compound  space group  case  theory  remark  work function [eV]
Ca2Pd4InSn  -  (10-10) film, about 8 Å thick, with Eu for the outermost Ca  HSE12s  -  3.22
Hf3P(010) slab  Cmcm  d_slab = 10.2 Å  DFT (PBEsol)  -  4.11
V4W5(100) slab  I4/mmm  d_slab = 9.2 Å  vdW-DF  -  3.24
VMo4Ir5(110) slab  P4/mmm  d_slab = 7.7 Å  HISS  -  4.81
RuIrO4(110) slab  I4_1md  d_slab = 6.7 Å  DFT (PBEsol)  -  5.75
Hf3RhCu2  -  (110)-oriented film, thickness ≈ 9 Å, indexed as {110} in the underlying cubic cell  rev-vdW-DF2  -  4.14
HfVAu4  P4/mmm  (110) surface, 4.9 Å film  DFT (r2SCAN)  doubtful  4.49
MgIrGe  P4/nmm  (100) surface, 6.1 Å film  BLYP  -  3.72
HfTiGe(10-10) slab  P-62m  d_slab = 12.1 Å  DFT (PBEsol)  -  3.91
ZrRhGa  P-62m  (10-10) surface, 12.5 Å film  DFT (r2SCAN)  -  4.01
HoRh2B2C(100) slab  I4/mmm  d_slab = 3.7 Å  PBEsol+SOC  not the ground state  4.19
YHfSb  -  (100)-oriented film, slab thickness of about 8 Å, indexed in the ordered cell, Y atoms nearest the surface replaced with Gd  DFT (PBEsol)  -  3.51